With r2SCAN+rVV10, we obtain for FeI2S2Ti in Imm2 a computed direct gap Eg^dir of 0.50 eV.
Calculations on BaBi2MgMn in I-4m2 with DFT-r2SCAN yield a magnetic moment per atom of 0.0 μ_B/atom.
Calculations on orthorhombic Cu3S4Sn with DFT-PBE yield a computed Eg of 0.0 eV. Experiment gives Cu3S4Sn (orthorhombic, Pmn21) an optical gap of 1.6 eV (sulfurized sputtered precursor film, optical absorption).
Calculations on YMgPd in P-62m with DFT-PBE yield an atomic volume of 22 Å^3/atom.